DFT results

Within PBEsol on r2SCAN+rVV10 geometries, an unsupported w-ZnO(0001) film (P6_3mc, 7 cation layers) (2×2 cell, with 2 × (OH⁻ added on the positive face and H⁺ added on the negative face), doped with 1 Ga for Zn and 1 N for O per 36 Å² cell, dopants in the outermost cation layer at the polarization's negative face) (remark: the same calculation in r2SCAN+rVV10 missed its lab check) is found to have an E<sub>seg</sub> of Ga from mid-film, negative = favorable of -1.151 eV per Ga.